First-principles data

monoclinic HfO2 (P21/c), Ca on Hf's site, charge -1, spin 1/2, about C1 symmetry, nucleus: Ca with 7 O at 2.20 to 2.41 Å, part of the defect, 2.28 Å from the atom with the most spin | r2SCAN on HSE06 geometries (remark: this charge is never the stable one) | calcium-43 NQCC -1.60 MHz | spin-up minus spin-down electron count in the atom's Voronoi cell -0.003 electrons